First-principles data

Crystal	System	Theory	Remark	Result
a-In–Ga–Zn–O with cation ratio In:Ga:Zn = 3:2:1	In atom (bonded to 4 O; to 5 O without the defect; 2.33 Å from the defect) at an O vacancy holding two H (charge +2; as one H on metal and a hydroxyl; the missing O was bonded to 1 In, 1 Ga and 1 Zn; nearest metals Zn at 1.9 Å, Ga at 1.9 Å, In at 2.3 Å, Ga at 3.3 Å and In at 3.7 Å)	LAK on r²SCAN geometries	such values missed their lab check, which had only other elements; a learned potential made the glass	C_Q (e²qQ/h) of ¹¹⁵In -207 MHz
amorphous In-Ga oxide (In:Ga = 1:2)	In atom (bonded to 6 O; to 5 O without the defect; 3.96 Å from the defect) at interstitial H (charge -1; as H on metal; nearest metals Ga at 1.6 Å, Ga at 2.2 Å, Ga at 2.6 Å, In at 2.8 Å and Ga at 3.1 Å)	HSE06 on r²SCAN geometries	such values missed their lab check, which had only other elements; a learned potential made the glass; usually not the lowest form at this charge	C_Q (e²qQ/h) of ¹¹⁵In -258 MHz
amorphous In-Ga oxide (In:Ga = 3:1)	In atom (bonded to 7 O; 3.25 Å from the defect) at interstitial H (charge +1; as a hydroxyl; nearest metals In at 2.6 Å, Ga at 2.6 Å, Ga at 2.7 Å, In at 2.9 Å and In at 2.9 Å)	r2SCAN meta-GGA	such values missed their lab check, which had only other elements; a learned potential made the glass; the sign means little, as η is near 1	C_Q (e²qQ/h) of ¹¹⁵In 73 MHz; asymmetry parameter of the nuclear quadrupole interaction 0.92
a-In–Ga–Zn–O with cation ratio In:Ga:Zn = 5:1:3	In atom (bonded to 6 O at 2.11 to 2.49 Å), sample 5, generated by quenching, no defect introduced	HSE06 on r²SCAN geometries	such values missed their lab check, which had only other elements; a learned potential made the glass	C_Q (e²qQ/h) of ¹¹⁵In 341 MHz
a-In–Ga–Zn–O with cation ratio In:Ga:Zn = 10:1:1	In atom (bonded to 6 O; 3.48 Å from the defect) at an O vacancy holding one H (charge +1; as H on metal; the missing O was bonded to 2 Ga and 1 Zn; nearest metals Ga at 1.8 Å, Zn at 1.9 Å, Ga at 2.8 Å, Ga at 3.2 Å and In at 3.5 Å)	HSE06 on r²SCAN geometries	such values missed their lab check, which had only other elements; a learned potential made the glass	C_Q (e²qQ/h) of ¹¹⁵In -292 MHz
amorphous In-Zn oxide (In:Zn = 5:1)	In atom (bonded to 6 O at 2.11 to 2.42 Å), defect-free, quenched sample 4	HSE06 on r²SCAN geometries	such values missed their lab check, which had only other elements; a learned potential made the glass	C_Q (e²qQ/h) of ¹¹⁵In 187 MHz
amorphous In-Ga-O with In:Ga = 1:5	In atom (bonded to 5 O; 2.62 Å from the defect) at an O vacancy (charge +2; the missing O was bonded to 1 In and 2 Ga; nearest metals Ga at 2.4 Å, Ga at 2.6 Å, In at 2.6 Å, In at 3.0 Å and Ga at 3.1 Å)	HSE06 on r²SCAN geometries	such values missed their lab check, which had only other elements; a learned potential made the glass; includes a lasting rearrangement of the glass	C_Q (e²qQ/h) of ¹¹⁵In 439 MHz
amorphous In-Ga-O with In:Ga = 1:1	In atom (bonded to 5 O at 2.09 to 2.16 Å), sample 8, generated by quenching, no defect introduced	HSE06 on r²SCAN geometries	such values missed their lab check, which had only other elements; a learned potential made the glass	C_Q (e²qQ/h) of ¹¹⁵In 156 MHz